optB88-vdW gives the (110) face of Ti5Ru4Rh (space group P4/mmm) (slab thickness = 4.3 Å) (remark: doubtful: it includes the strain energy of another functional's geometry) a surface energy σ of 2.5 J/m2.
HSE06 gives the (101) face of Sc2HfRu3 (space group P4/mmm) (slab thickness = 6.0 Å) (remark: doubtful: it includes the strain energy of another functional's geometry) a surface energy σ of 2.5 J/m2.
r2SCAN+rVV10 predicts that the (110) surface of CoCr2Te4 (space group C2/m) (11.2 Å film) (remark: doubtful: it includes the strain energy of another functional's geometry) has a surface energy σ of 0.8 J/m2.
r2SCAN+SOC gives the (110) face of Hf2MoRu (space group P4/mmm) (slab thickness = 9.1 Å) (remark: doubtful: it includes the strain energy of another functional's geometry) a surface energy σ of 2.5 J/m2.
PBEsol gives the (11-20) face of RbNbCl6 (space group R-3m) (slab thickness = 14.4 Å) a surface energy σ of 0.0 J/m2.
LDA predicts that the (110) face of TaRuFeAl (space group F-43m) (slab thickness = 17.0 Å) (remark: doubtful: it includes the strain energy of another functional's geometry) has a surface energy σ of 3.1 J/m2.
HSE06 gives the (10-11) face of calcium titanium oxide (space group R-3) (slab thickness = 17.4 Å) a surface energy σ of 1.0 J/m2.
MACE-MPA-0 (machine-learned potential) predicts that the (100) face of ordered In0.6Ga0.4Sb (space group I-4m2) (slab thickness = 6.7 Å) has a surface energy σ of 0.4 J/m2.
PET-MAD-S 1.6 (machine-learned potential) predicts that the (11-20) face of tricalcium dinitride (space group P-3m1) (slab thickness = 7.7 Å) has a surface energy σ of 1.1 J/m2.
r2SCAN predicts that the (110) face of half-Heusler ZrNiBi (slab thickness = 6.6 Å) has a surface energy σ of 1.0 J/m2.
PET-OMAD-S (machine-learned potential) predicts that the (010) face of Y2PtGa2 (space group C2/m) (slab thickness = 6.4 Å) has a surface energy σ of 1.4 J/m2.
HISS gives the (101) face of Pd4Si (space group P4/nbm) (slab thickness = 9.1 Å) (remark: doubtful: it includes the strain energy of another functional's geometry) a surface energy σ of 1.4 J/m2.
r2SCAN predicts that the (100) face of SrMgTiPt2 (space group I-4m2) (slab thickness = 4.3 Å) has a surface energy σ of 1.2 J/m2.
vdW-DF-cx predicts that the (100) face of Ga5Al7 (space group C2/m) (slab thickness = 6.6 Å) (remark: doubtful: it includes the strain energy of another functional's geometry) has a surface energy σ of 0.8 J/m2.
HSE06 predicts that the (010) face of Au3In5Sn (space group Imm2) (slab thickness = 13.9 Å) (remark: doubtful: it includes the strain energy of another functional's geometry) has a surface energy σ of 0.6 J/m2.
r2SCAN predicts that the (11-20) surface of CdAl4As4Se (space group R3m) (6.1 Å film) has a surface energy σ of 0.8 J/m2.
PBEsol predicts that the (11-20) face of ordered Ga0.75Al0.25As (space group P3m1) (slab thickness = 8.0 Å) has a surface energy σ of 0.6 J/m2.
PBEsol predicts that the (110) face of AuSn4Sb3 (space group Pmn21) (slab thickness = 12.0 Å) has a surface energy σ of 0.4 J/m2.
PBEsol+D3 predicts that the (110) face of La3AuS6 (space group P-1) (slab thickness = 7.1 Å) (remark: doubtful: it includes the strain energy of another functional's geometry) has a surface energy σ of 0.8 J/m2.
HSE06 predicts that the (100) face of Nb4W5 (space group I4/mmm) (slab thickness = 4.8 Å) (remark: doubtful: it includes the strain energy of another functional's geometry) has a surface energy σ of 4.0 J/m2.
PBEsol predicts that the (010) face of TiCo2NiSi2 (space group P21/m) (slab thickness = 7.3 Å) has a surface energy σ of 2.6 J/m2.
PBEsol gives the (100) face of KLiZnTe2 (space group I-4m2) (slab thickness = 4.3 Å) a surface energy σ of 0.3 J/m2.
PBEsol predicts that the (11-20) face of ordered Hg0.25Zn0.75Se (space group P3m1) (slab thickness = 8.1 Å) has a surface energy σ of 0.3 J/m2.
PET-OMAD-S (machine-learned potential) predicts that the (100) surface of BaPtSi3 (space group I4mm) (8.8 Å film) has a surface energy σ of 0.9 J/m2.